r²SCAN+rVV10 run on MgPtTe in No. 216, (1 1 0) slab finished: surface energy = 0.8 J/m2
r²SCAN run on Be7Co4SiV3 in No. 225 (remark: the magnetic order is undecided) finished: magnetic moment = 0.0 μB/atom